Simulation summary

| formula | system | method | remark | ΔH(298 K) relative to separated reactants [kJ/mol] |
|---|---|---|---|---|
| reactant complex (RC) of the protolysis Al(C₂H₅)F₂(g) + HF(g) → AlF₃(g) + C₂H₆(g) | spin multiplicity 1 | PBE0-D3(BJ)//ωB97X-D3(BJ) | not checked against measurements | -51.4 |
| the product complex of the gas-phase ligand exchange VCl4 + Zn(C2H5)2 → V(C2H5)Cl3 + Zn(C2H5)Cl | doublet | r²SCAN-D4//ωB97X-D3(BJ) | not checked against measurements | -88.0 |